formula	symmetry	system	functional	remark	result	experiment
PtSnNb2S8	Pm	sheet, 1 layer	HSE06	-	calculated E_gap 0.0 eV	-
MgNbRuNi	F-43m	-	r2SCAN	-	cell volume per atom 15 Å³/atom	-
CHf2In2Ti4	I4/mmm, No. 139	neutral Hf interstitial, supercell of 36 atoms	r2SCAN+SOC	-	density of states within about 0.4 eV of the Fermi energy 0.837 states/eV per atom	-
Ag3Sn(100) surface	I4/mmm, No. 139	film 8.4 angstroms in thickness	r2SCAN	-	E_vac − EF 4.3 eV	-
barite-type BF4K(100) surface	-	film 13.0 angstroms in thickness	HSE06	-	EA 0.5 eV	-
Sc2In3Ga3N8	Cm	neutral N vacancy (site 8 of 8), 32-atom cell, from the pure elements	MACE-MPA-0 (machine-learned potential)	-	ΔEf 2.3 eV	-
CrCs2F6(110) surface	Fm-3m, No. 225	film 9.4 angstroms in thickness	r2SCAN+rVV10	-	EA 6.1 eV	-
Zr2TaSi2	P4/mbm	(100) surface, 10.2 Å film	HSE06	-	E_vac − EF 3.7 eV	-
Au2KPSe4	I222, No. 23	Sb atom occupying a P lattice site, 1 out of 4	evGW0@r2SCAN	-	calculated max. energy gap near EF 1.829 eV; calculated E_gap (HOMO-LUMO) 1.829 eV	-
zinc-blende BeS	F-43m	Co substituting for Be, 1 in 27	HSE06	-	calculated max. energy gap near EF 3.260 eV; calculated E_gap (HOMO-LUMO) 3.260 eV; total spin moment ms of the cell 3 μB; largest single-site spin moment (m_max) 2.488 μB	undoped BeS (F-43m): band gap = 5.5 eV
SnTe2Y3	C2/c, No. 15	I atom occupying a Te lattice site (site 2 of 2), 1 out of 12	r2SCAN	-	substitution energy E_sub 1.3 eV	-
BiCuO2(010) surface	C2/m, No. 12	film 9.0 angstroms in thickness	PBEsol	-	surface energy γ 0.4 J/m²	-
Ga4InPSb4(11-20) surface	R3m, No. 160	film 8.6 angstroms in thickness	BLYP	-	ionization energy 4.3 eV	-
Zr2Ta2Rh	I4/mmm	(110) surface, 7.0 Å film	r2SCAN	-	E_vac − EF 4.2 eV	-
NiPt3(110) surface	Pmmm, No. 47	film 8.8 angstroms in thickness	HSE06	doubtful: it includes the strain energy of another functional's geometry	surface energy γ 1.4 J/m²	-
Cu4GeSe6Si	Cm, No. 8	-	MACE-MPA-0 (machine-learned potential)	-	formation energy per atom -0.3 eV per atom	-